{"compound": "Ti₅C₃P₂", "space_group": "R-3m", "system": "neutral V(C) (site 1 of 2), 40-atom simulation cell, with respect to the elemental phases", "method": "PET-OMAD-S (machine-learned potential)", "defect formation energy [eV]": 2.60}
{"compound": "IrPt₂S₆", "space_group": "C2/m", "system": "neutral V(Pt), 27-atom simulation cell, with respect to the elemental phases", "method": "r²SCAN+D3(BJ)-ATM", "defect formation energy [eV]": 3.44}
{"compound": "RbZn₂BO₃Br₂", "space_group": "R32", "system": "neutral V(B), 36-atom simulation cell, with respect to the elemental phases", "method": "hybrid DFT (HSE06)", "defect formation energy [eV]": 11.36}
{"compound": "Ti5MnIr6", "space_group": "Immm", "system": "neutral Ir vacancy (13-fold site), 24-atom cell, from the pure elements", "method": "BEEF-vdW", "remark": "doubtful: it includes the strain energy of another functional's geometry", "defect formation energy [eV]": 2.20}
{"compound": "CsCl-type SmTl", "system": "neutral V(Sm), 32-atom host supercell, Sm-rich regime", "method": "DFT (r2SCAN)", "remark": "doubtful: the cell isn't fully relaxed", "defect formation energy [eV]": 3.66}
{"compound": "CrCo₄Ga₃", "space_group": "P4/mmm", "system": "neutral V(Co) (8-fold site), 32-atom simulation cell, with respect to the elemental phases", "method": "DFT (r2SCAN)", "remark": "doubtful", "defect formation energy [eV]": 0.19}
{"compound": "Cd₃HgSe₂Te₂", "space_group": "Amm2", "system": "neutral V(Se) (next to 2 Cd and 2 Hg), 32-atom simulation cell, with respect to the elemental phases", "method": "DFT (r2SCAN)", "defect formation energy [eV]": 1.85}
{"compound": "Ti₅Ni₅Ge₆", "space_group": "Pm", "system": "neutral Ti(Ni) (site 4 of 4), 32-atom simulation cell, with respect to the elemental phases", "method": "PET-OMat-S (machine-learned potential)", "defect formation energy [eV]": -0.77}
{"compound": "Nb₃Mo", "space_group": "P4/mmm", "system": "neutral V(Nb) (next to 8 Nb), 32-atom host supercell, Mo-rich regime", "method": "r²SCAN+rVV10", "defect formation energy [eV]": 2.63}
{"compound": "Au₃In₄", "space_group": "I-43d", "system": "neutral V(In), 28-atom host supercell, Au-rich regime", "method": "DFT (PBEsol)", "defect formation energy [eV]": 0.48}
{"compound": "Ga₃Al₅PAs₇", "space_group": "Pm", "system": "neutral V(Al) (site 3 of 5), 32-atom simulation cell, with respect to the elemental phases", "method": "hybrid DFT (HSE06)", "remark": "doubtful: it includes the strain energy of another functional's geometry", "defect formation energy [eV]": 5.10}
{"compound": "NaBaScSi₂O₇", "space_group": "P2₁/m", "system": "neutral V(O) (site 2 of 5), 24-atom simulation cell, with respect to the elemental phases", "method": "DFT (PBEsol)", "defect formation energy [eV]": 5.75}